Computed values

| crystal | space group | method | incompressibility [GPa] |
|---|---|---|---|
| CsTiOSe | Pmm2 | MACE-MPA-0 (machine-learned potential) | 33 |